r2SCAN gives a Pd_Mg center in MgZnO2 (Pmc21) (an ordered alloy) a Bader charge of the Pd atom (defect charge +2) of 1.34 e, a Bader charge of the Pd atom (defect charge +1) of 1.13 e, a Bader charge of the Pd atom (defect charge 0) of 0.89 e and a Bader charge of the Pd atom (defect charge -1) of 0.37 e.